First-principles data

Task: estimate the DFT-LDA result for Ag3Cu2AuIn2 (No. 25) (remark: doubtful: it includes the strain energy of another functional's geometry).
Answer: energy of mixing from Ag3Cu3In2 and Ag3Au3In2 in the Pmm2 structure -10.02 meV/atom

Q: What does DFT-LDA give for Ag3CuAu2In2 (Pmm2) (remark: doubtful: it includes the strain energy of another functional's geometry)?
A: The energy of mixing from Ag3Cu3In2 and Ag3Au3In2 in the Pmm2 structure is -15.68 meV/atom.